Calculated properties

| Compound | Case | Theory | Remark | Energy of the solute at its most stable segregation site minus that on a substitutional site in bulk Al<sub>3</sub>Sc [eV] |
|---|---|---|---|---|
| substitutional Ni on the Al site at the Σ5 (210)[001] symmetric tilt grain boundary in L1₂-ordered Al<sub>3</sub>Sc | Γ = 1/1.12 atoms/nm² | r²SCAN | not checked against measurements | -0.96 |